Computed values

Q: What does r2SCAN meta-GGA give for Pt (P63/mmc, hexagonal)?
A: The density of states at the Fermi level is 1.73 per eV per atom.

Task: estimate the r2SCAN meta-GGA result for intermetallic LaAu2Zn3 (P6/mmm, hexagonal).
Answer: density of states at the Fermi level 0.52 per eV per atom

Task: estimate the r2SCAN meta-GGA result for La5Cu5O13 (lanthanum copper oxide) (P4/m, tetragonal).
Answer: density of states at the Fermi level 0.11 per eV per atom

Task: estimate the r2SCAN+U result for CuCrTeO6 (P42nm, tetragonal).
Answer: density of states at the Fermi level 0.22 per eV per atom

Q: What does r2SCAN meta-GGA give for intermetallic Sc4HfCu5 (P4/mmm, tetragonal)?
A: The density of states at the Fermi level is 0.68 per eV per atom.

Q: What does r2SCAN meta-GGA give for ScAg2Al (P63/mmc)?
A: The density of states at the Fermi level is 0.55 per eV per atom.

Task: estimate the r2SCAN meta-GGA result for intermetallic La5Ru3In2 (I213, cubic).
Answer: density of states at the Fermi level 0.77 per eV per atom

Task: estimate the r2SCAN meta-GGA result for intermetallic RuIr (P-6m2, hexagonal).
Answer: density of states at the Fermi level 0.88 per eV per atom